Computed values

Ge(110), with one F on each top Ge atom, etch step (*Ge)(*GeF)GeF2 + F(g) → (*GeF)GeF3 + *Ge• (F• breaking the Ge-Ge back bond; once the site has reacted with 1 F2), 1.36 nm² cell / r²SCAN+rVV10 / zero-point correction to the reaction energy (from the separated reactants to the product): 0.06 eV